formula	symmetry	case	theory	remark	result
Ni$_2$Al$_3$	P-3m1, No. 164	interstitial silicon atom (Si$_{i}$)	PBEsol	not checked against measurements	formation energy relative to the most stable Si site in the extreme Ni-rich limit, where a native defect has zero formation energy 1.55 eV; formation energy relative to the most stable Si site in the extreme Al-rich limit, where a native defect has zero formation energy 0.97 eV; formation energy relative to the most stable Si site, at the midpoint of the chemical potential range 1.25 eV
CuAl	C2/m, No. 12	aluminum-site silicon (Si$_{Al}$), the 4i Al site whose nearest neighbor is Cu at 2.50 Å, cell with β = 125°	r²SCAN	not checked against measurements	formation energy relative to the most stable Si site in the extreme Cu-rich limit, where a native defect has zero formation energy 0.12 eV; formation energy relative to the most stable Si site in the extreme Al-rich limit, where a native defect has zero formation energy 0.29 eV; formation energy relative to the most stable Si site, at the midpoint of the chemical potential range 0.12 eV
CuAl$_2$ (copper dialuminide)	I4/mcm, No. 140	copper-site silicon (Si$_{Cu}$)	RPBE	not checked against measurements	formation energy relative to the most stable Si site in the extreme Cu-rich limit, where a native defect has zero formation energy 0.78 eV; formation energy relative to the most stable Si site in the extreme Al-rich limit, where a native defect has zero formation energy 0.00 eV; formation energy relative to the most stable Si site, at the midpoint of the chemical potential range 0.22 eV
Al$_3$Nb (niobium trialuminide)	I4/mmm, No. 139	niobium-site silicon (Si$_{Nb}$), D022 structure	PBEsol	not checked against measurements	formation energy relative to the most stable Si site in the extreme Al-rich limit, where a native defect has zero formation energy 0.93 eV; formation energy relative to the most stable Si site in the extreme Nb-rich limit, where a native defect has zero formation energy 5.02 eV; formation energy relative to the most stable Si site, at the midpoint of the chemical potential range 2.98 eV